Calculated properties

With PET-OMat-S (machine-learned potential), we obtain for orthorhombic AlGa2Mn3 in Cmmm a formation energy of -0.20 eV/atom.
With PET-OMAD-S (machine-learned potential), we obtain for tetragonal CsKS in P4/nmm a single-crystal elastic constant C44 of 6.17 GPa, a polycrystalline Poisson's ratio ν (Hill average) of 0.320, a polycrystalline longitudinal sound velocity of 2.902 km s⁻¹, an aggregate shear-wave velocity VS of 1.492 km s⁻¹ and a Debye temperature (elastic) of 152.7 K.
With vdW-DF3-opt1, we obtain for monoclinic HfNi6Sc3Zr2 in C2/m (+1% biaxial strain in the (001) plane) a near-Fermi-level density of states (DOS, window half-width ≈ 0.4 eV) of 0.888 states/eV per atom.
With optPBE-vdW, we obtain for tetragonal H4NNaS4W in I-4 a me* of 0.91 m_0.
With r2SCAN-L, we obtain for cubic In2Ni in Fm-3m (on the lattice of AuIn2) a total magnetic moment per atom of 0.00 μB per atom.
With r2SCAN+SOC, we obtain for hexagonal Sc2Sn in P63/mmc a formation energy of -0.62 eV/atom.
Calculations on cubic ordered Hf0.5Ti0.5Ru in Fm-3m with DFT-r2SCAN (remark: doubtful) yield a mean Fermi speed of 5.232 10⁵ m/s.
Calculations on monoclinic OSb2Se2 in C2/m with DFT (LDA) yield a me* of 0.23 m_0.
With DFT-PBEsol, we obtain for BaSr3Mg2As4 in Cm (+0.75% uniaxial strain along [001]) a volume of 29.1 A^3/atom.
Calculations on monoclinic CuIr2Rh2 in Cm with r2SCAN+SOC yield a volume of 13.6 A^3/atom.
Calculations on BaCaF2 in R-3m (+1.6% uniaxial strain along [11-20]) with SevenNet-l3i5+D3(BJ) (machine-learned potential) yield a lowest Γ-point phonon frequency excluding acoustic modes (imaginary reported as negative) of 89.44 1/cm.
Calculations on orthorhombic Au2Ca4P4PdPt in Imm2 with PET-OMat-S (machine-learned potential) yield a volume of 20.8 A^3/atom.
Calculations on trigonal As2SeTh2 in P-3m1 with LDA+SOC yield a K0 of 90 GPa.
With r2SCAN+D3(BJ)-ATM+SOC, we obtain for SrTlAlTeSe3 in Aem2 a directionally averaged hole effective mass (harmonic mean) of 0.489 m_0.
With DFT-HSE06, we obtain for ZrC2 in P6/mmm a near-Fermi-level density of states (DOS, window half-width ≈ 0.2 eV) of 0.249 states/eV per atom and a mean Fermi speed of 9.746 10⁵ m/s.
With DFT-HSE06, we obtain for hexagonal Gd2O3 in P-3m1 (+3.38% shear strain between [1-100] and [0001]) (remark: doubtful: the k-points may have missed a band edge, or a crossing of bands) a calculated band gap of 5.46 eV. Experiment gives unstrained Gd2O3 (Ia-3) a band gap of 5.2 eV.